Compound & Symmetry & System & Theory & (0/+1) donor level above the valence band [eV] & (0/+1) donor level below the conduction band [eV] \\
\hline
wurtzite ZnO & P63mc & Cu on Zn's site next to interstitial H, net spin 1 μB at charge +1 and 0 μB at charge 0 & DD-r²SCAN & 2.31 & 1.04 \\